r2SCAN molecular dynamics gives the recoil ejection of Cl from the surface of reconstructed OH-terminated amorphous InGaZnO4 after addition of HCl at 3.4 per nm² (individual trajectory of chlorine recoiling perpendicularly outward from the very top of the slab, initial kinetic energy 5.656 eV, 1 Cl–Zn bond to the surface, 0 K, 1.16 nm² cell) (remark: the fragment may still share charge with the slab where its flight was stopped; a learned potential made the glass) an outward normal displacement of Cl at t = 10.3 fs of 0.56 Å, an outward normal displacement of Cl at t = 19.3 fs of 1.02 Å, an outward normal displacement of Cl at t = 29.8 fs of 1.51 Å, an outward normal displacement of Cl at t = 41.8 fs of 2.00 Å, an outward normal displacement of Cl at t = 56.8 fs of 2.54 Å and an outward normal displacement of Cl at t = 71.8 fs of 3.01 Å.